Ca3Pd4P4 in Pmmm
functional: isotropic Eliashberg theory in PBEsol
superconducting temperature by isotropic Eliashberg theory: 0.2 K